We ran rev-vdW-DF2 on the band of the scissor of PH2 bonded to Si (one mode per cell) at the reacting site after the step PH3(g) → PH2* + H* (at the two atoms of one dimer (bare Si and bare C)) on bare Si(001)-2×1 (in-plane cell area of 2.4 nm²) (remark: not checked against measurements; the product may have lower forms) and found that its infrared intensity I⊥ (per cell, field perpendicular to the surface plane) is 2.0 km/mol.
When the 12 Zn atoms in amorphous multicomponent oxide with In, Ga and Zn cations in a mole ratio of 4:1:1 (defect-free, melt-quenched sample 3) is calculated with DFT-r2SCAN (remark: such values missed their lab check; a learned potential made the glass), the mean absolute ⁶⁷Zn quadrupolar coupling constant C_Q over all sites is 21.7 MHz, the average magnitude of C_Q(⁶⁷Zn) for the 9 Zn atoms bonded to 4 O is 20.7 MHz and the average magnitude of C_Q(⁶⁷Zn) for the 3 Zn atoms bonded to 5 O is 24.8 MHz.
We ran DFT-r2SCAN on an oxygen vacancy defect in monoclinic hafnium oxide (P2_1/c, no. 14) (O site surrounded by 4 Hf atoms averaging 2.20 Å away, m_tot(q = -1) = 1 μB, m_tot(q = -2) = 2 μB) (remark: the spin is unsure; one charge would lose its carrier to a band; from an extrapolated curve; such barriers missed their lab check, and real ones can be far lower) and found that its electron capture barrier Eb (classical, CCD, initial charge state q = -1) is 0.24 eV and its Marcus barrier for conduction-band electron capture by the -1 charge state is 0.24 eV.
We ran ωB97M-V/SMD//B3LYP-D4 on Si-Ge bond breaking by H2O in the water-solvated SiH(GeH3)(SiH3)-GeH3 cluster model of SiGe (neat H₂O, associative path, 3 added explicit H₂O) (remark: this method missed its lab check; the change with temperature is unreliable; rough, as its top isn't a saddle; ωB97M-V's barriers for Ge and SiGe are far above those from measured etch rates) and found that its Gibbs energy of activation at 80 °C taken as the largest increase from the reactants or any preceding minimum is 129.9 kJ/mol, its per-bond log10 TST rate (rate in s⁻¹) in water alone at T = 80 °C is -6.3, its Gibbs energy of activation at 160 °C taken as the largest increase from the reactants or any preceding minimum is 142.5 kJ/mol and its per-bond log10 TST rate (rate in s⁻¹) in water alone at T = 160 °C is -4.2.
We ran RPA@PBEsol//r2SCAN+rVV10 on ZrCl4 adsorbed on the clean TiN(100) surface (adsorbed as the whole molecule, 0.86 per square nanometre) (remark: not checked against measurements) and found that its E_slab+ads − E_slab − E_ads,free is -3.52 eV.
When the ligand transfer F* + AlCl(CH3)2 → Cl* + AlF(CH3)2, which hands Cl to a top Ga atom (originally bonded to 6 F) on six-coordinated surface site of GaF3(01-12) (surface area of 2.01 nm² per cell) is calculated with r2SCAN+rVV10, the Cl-Ga distance of the newly formed bond in the product is 2.13 angstrom.
We ran PBEsol at r2SCAN's lattice on a carbon self-interstitial in 4H-silicon carbide (4H structure, net charge +2, Cs-symmetric geometry) and found that its carbon–carbon bond distance in the defect centre is 1.276 angstrom.
When a Si dangling bond (backed by three Si, a centre of the Pb family) near the interface of SiO2 layer on Si(001) (0.9 Å into the Si from interface 1, total charge +1, reaction: Si-H + H on an anion → bare Si + H2) is calculated with DFT-r2SCAN (remark: one path at one site in one model; the H2 is bound to the site; may include a change elsewhere in the stack; the same calculation in HSE06 missed its lab check), the relative energy of the transition state (zero: isolated neutral dangling bond + gaseous H2 + hole at the top of the Si valence band) is 0.84 eV and the relative energy of the final state (zero = isolated neutral dangling bond + H2 gas + hole at EV of Si) is 0.44 eV.
We ran r2SCAN on PBEsol geometries on oxygen atoms randomly occupying nitrogen lattice sites in ditungsten nitride (I4_1/amd, no. 141) (c = 12.0/100 per lattice site, or 36% relative to N sites only) and found that its DOS at EF is 0.52 states/(eV atom).
We ran DFT-r2SCAN on an H atom (of a hydroxyl; nearest O at 0.970 and 2.72 Å; its O has Ga at 1.89 Å (which has 4 O), Zn at 2.10 Å (4 O)) at interstitial H (charge +1; as a hydroxyl; nearest metals Ga at 2.3 Å, Zn at 2.4 Å, Ga at 3.3 Å, Zn at 3.3 Å and Zn at 3.4 Å) in amorphous In-Ga-Zn oxide (In:Ga:Zn = 1:3:2) (remark: such values missed their lab check, which had only other elements; a learned potential made the glass) and found that its ²H quadrupole coupling constant C_Q is 0.291 MHz and its EFG asymmetry parameter η is 0.09.
We ran r2SCAN+rVV10 on the reaction Br* + H* → HBr(g) (recombinative desorption) at the two atoms of one dimer (Si-Br and Ge-H) on Si(001)-(2×1):H surface, apart from the reacting sites (A = 2.36 nm² per surface cell) (remark: not checked against measurements) and found that its reaction energy ΔEr to the isolated products is 2.77 eV.
When α-cristobalite SiO2(101) with 4.9 single silanols per nm², after adsorbing 1.2 HCl per nm² (1.63 nm² cell) is calculated with r2SCAN+rVV10, the mean net atomic charge (Bader) before modification, surface O that gains 1 added H neighbors is -1.45 e and the post-modification mean Bader charge of surface O bound to 1 added H is -1.34 e.
When the reaction Ti(CH2)Cl3* → TiCl3* + CH2* on Al-terminated γ-TiAl(110) is calculated with rev-vdW-DF2 (remark: this method puts whole depositions too far uphill), the reaction energy for separately adsorbed reactants and products is -0.27 eV.
When the Ne + Hf system (two neutral atoms in free space) (lowest-lying state found, rV(r)/(Z_1Z_2) in atomic units) is calculated with scalar-relativistic r2SCAN (remark: not checked against measurements), the screening function at an interatomic distance of 0.25 Å is 0.166, the screening function at an interatomic distance of 0.3 Å is 0.128, the screening function at an interatomic distance of 0.35 Å is 0.0993, the screening function at an interatomic distance of 0.4 Å is 0.0780, the screening function at an interatomic distance of 0.45 Å is 0.0624 and the screening function at an interatomic distance of 0.5 Å is 0.0504.
We ran transition-state theory on PBEsol with r2SCAN+rVV10's prefactor on Cu/Cu(111), single adatom at an A-type step with alternating Cu and Si edge atoms (remark: the same calculation in r2SCAN+rVV10 missed its lab check on barriers; the added element's arrangement is assumed) and found that its terrace site-to-site jump frequency per path at 25 °C is 5.7e+10 s⁻¹.
We ran LDA + Landauer transport on Co substituting for Al at the (211) twin boundary in θ-CuAl2 (2.71 solute atoms/nm²) (remark: the same calculation in r2SCAN missed its lab check on pure metals' clean boundaries; may include another fault beside the boundary; what a magnetic solute adds depends strongly on the functional; the functionals differ on the solute's moment; may not be converged; its magnetic state is unsure) and found that its added area-specific resistance vs. the undoped boundary is 0.438 fΩ m², its resistance–area product (RA) is 1.29 fΩ m², its R̄ is 56.3 % and its G/A (Landauer) is 0.4373 ×10¹⁵ S/m².
When the breakup of the free negative ion AlBrI⁻ into AlBr and I⁻ fragments is calculated with ωB97M-V//ωB97X-D3(BJ) (remark: not checked against measurements), the ΔE_diss(0 K) is 1.12 eV.
We ran ωB97M-V/SMD//B3LYP-D4 with no outer waters on the aqueous half-reaction [AsO3(OH)]²⁻ + 2 H⁺ + 2 e⁻ ⇌ [AsO2(OH)]²⁻ + H2O (remark: this method missed its lab check; the method's mean absolute error on like measurements is 0.49 V) and found that its standard potential E° vs. SHE is 0.05 V.
We ran DFT-r2SCAN on an O atom (bonded to 2 In, 1 Ga and 1 Zn; 3.63 Å from the defect) at interstitial H (charge -1; as H on metal; nearest metals Ga at 1.8 Å, In at 2.0 Å, Zn at 2.4 Å, In at 2.5 Å and Ga at 2.8 Å) in amorphous multicomponent oxide with In, Ga and Zn cations in a mole ratio of 3:2:1 (remark: such values missed their lab check; a learned potential made the glass; usually not the lowest form at this charge; includes a lasting rearrangement of the glass; the sign means little, as η is near 1) and found that its C_Q (e²qQ/h) of ¹⁷O is -1.70 MHz and its EFG asymmetry parameter η is 0.96.
We ran HSE06-D3(BJ)//r2SCAN+rVV10 on the etch step *ZrF5 + HF(g) → *ZrF5-F + H (on 1 O) (HF splitting its H-F bond) on fluorinated monoclinic ZrO2(-111), with 18.0 F per nm² (simulation cell of 1.33 nm²) (remark: not checked against measurements; other bonds change too; the surface is metastable, as it has a lower form) and found that its energy of the same dissociation (from the separated reactants to its lowest product found, which may be bonded otherwise than in the equation) is 0.32 eV.
When the gas-phase reaction Si(CH3)3(N(CH3)2) + SiH(NH2)3 → SiH(CH3)3 + Si(NH2)3(N(CH3)2) (second reactant: a molecular model of a hydride on nitride; surface modeled: silicon nitride) is calculated with PW6B95-D3(BJ)//ωB97X-D3(BJ) (remark: not checked against measurements), the enthalpy barrier at 298 K with respect to the free reactants on the singlet potential energy surface is 90.9 kJ/mol.
We ran r2SCAN with HSE06 band edges + a polaron self-interaction correction on gallium-site sodium in gallium aluminum nitride (GaAl7N8) (Cm, no. 8) (alloy with ordered site occupancies) (remark: the host's gap may be too narrow) and found that its ε(−/2−) − Ev is 2.23 eV and its Ec − ε(−/2−) is 3.00 eV.
We ran r2SCAN + T-matrix and Boltzmann transport on indium-site niobium in indium phosphide (neutral defect with 2 unpaired electrons, concentration 1 × 10²⁰ cm⁻³, T = 300 K, RTA) (remark: this method missed its lab check; leaves out scattering by the defect's spin or reorientation) and found that its upper cutoff frequency for 50% of the cumulative phonon thermal conductivity is 1.3 THz and its cutoff phonon mean free path for 50% accumulation of κ_lat is 550 nm.
We ran DFT-r2SCAN on Ti migration by the vacancy mechanism in WSi2 (I4/mmm) (on W's site, paired with a vacancy of W) and found that its QB(Ti, TS) from Bader charge analysis is 1.17 e, its local magnetic moment on Ti in the transition state is 0.0 Bohr magnetons, its V_rel (saddle point) is 8.6 Å^3, its shortest Ti–Si separation in the transition-state geometry is 2.45 angstrom and its shortest Ti–W separation in the transition-state geometry is 3.17 angstrom.